The (010) surface plane of Ir5Pt [Cmmm, no. 65] (d_slab = 5.8 Å) was studied in r2SCAN meta-GGA, where its mean distance to the closest neighbouring atom equals 2.680 Å, its z_max − z_min of the slab's atomic positions equals 3.724 Å and its minimum atomic pair distance r_min equals 2.680 Å.
Zn substituting for Al in MnAl12 [Im-3] (1 in 24) was studied in optPBE-vdW, where its D(E) averaged from about 0.4 eV below to about 0.4 eV above EF equals 0.318 states/eV per atom.
Within HSE06 hybrid DFT, Mg2Cu3Ge [P63/mmc, no. 194] is found to have a D(E) averaged from about 0.4 eV below to about 0.4 eV above EF of 0.165 states/eV per atom.
The (10-10) surface of LaIrSn [P-62m] (19.3 Å film) was studied in DFT (PBEsol), where its computed bandgap equals 0.00 eV.
Te incorporated on the S sublattice (site 2 of 2) in Sn2S3Se [C2, no. 5] (on 1 of 18 sublattice sites) was studied in r2SCAN0, where its computed widest band gap in the vicinity of the Fermi level equals 3.337 eV and its computed gap between the highest occupied and lowest unoccupied levels equals 3.337 eV.
Within DFT (PBEsol), the (010) surface plane of Ga3PAs2 [Cc, no. 9] (d_slab = 17.8 Å) is found to have a γ_surf of 0.79 J m⁻².
K substituting for Ti in C15 TiCo2 [Fd-3m] (1 in 8) was studied in r2SCAN meta-GGA, where its a equals 6.660 Å, its doped-site bond distance d_avg, averaged over the 16 nearest neighbours equals 2.923 Å and its ΔV/V (per-atom volumes) equals 3.778 %.
The (0001) surface plane of D019 Ni3In (d_slab = 10.4 Å) was studied in optB88-vdW, where its net magnetization equals 0.17 Bohr magnetons per atom.